DFT results

| formula | system | theory | remark | C 1s core ionization energy (relative to the vacuum level of the surface with no adsorbate, calibrated using one experimental peak) [eV] |
|---|---|---|---|---|
| hydroxyl-covered (0001) face of alpha-Al₂O₃ bearing 15.3 bridged OH groups per square nanometre | C atom (in C4FeO4; bonded to O and Fe; C-O 1.15 Å, C-Fe 1.79 Å; one of 2 alike) of the adsorbed product of the step Fe(CO)5 → Fe(CO)4* + CO, surface coverage 0.73 nm⁻² | HSE06 ΔSCF on r2SCAN+rVV10 geometries | its lab check passed, but had no case like this; the product may have lower forms; less sure, as electrons probably drifted into a level that the hole pulls down | 292.23 |
| (1̄11) face of monoclinic-phase HfO₂ hydroxylated to 2.3 terminal and 2.3 bridging OH nm⁻² with 2.3 coadsorbed H₂O nm⁻² | C atom (bonded to 3 H and C; C-C 1.49 Å) of intact adsorbed acetylacetone (enol), surface coverage 0.76 nm⁻² | HSE06 ΔSCF on r2SCAN+rVV10 geometries | its lab check passed, but had no case like this; at best metastable, as a reacted form is lower | 290.47 |
| (101)-oriented α-cristobalite SiO₂ with a single-silanol surface concentration of 4.9 × 10¹⁴ cm⁻² | C atom (in a molecule with no bond to the surface; bonded to 3 H and C; one of 3 alike) of intact adsorbed tBuNHNH2, surface coverage 0.61 nm⁻² | PBEsol ΔSCF on r2SCAN+rVV10 geometries | its lab check passed, but had no case like this | 290.79 |